Simulation summary

[PBE] ZnGaInO4 [R3m, no. 160]: calculated band gap = 1.08 eV; vs measured: ZnGaInO4 (R-3m): band gap 3.5 eV (single crystal)